DFT results

crystal  symmetry  case  functional  remark  result  experiment
PbSnHf2O6  P4/mmm, no. 123  -  DFT (PBEsol)  doubtful  formation energy -2.48 eV/atom  -
hcp magnesium  -  +0.75% uniaxial strain along [11-20]  EAM (force field)  without LO-TO splitting  highest zone-center phonon frequency 321 cm-1  unstrained Mg (hcp, P63/mmc): highest zone-centre phonon 7.23 THz (290 K, Γ3+ mode, from force-constant fit to measured phonon data)
Ga4Al2P5As  Pmm2, no. 25  -  r²SCAN0+D4  -  calculated smallest direct gap 3.083 eV  -
PbBi2SnO6  R3  +1% biaxial strain in the (10-10) plane  RPBE  doubtful: the k-points may have missed a band edge, or a crossing of bands  mean electron effective mass 0.88 m_e  -